compound	symmetry	method	RPA H2 release energy [eV per molecule]
Li2PdH2	I4/mmm	the RPA on a reaction (on r²SCAN's orbitals)	0.66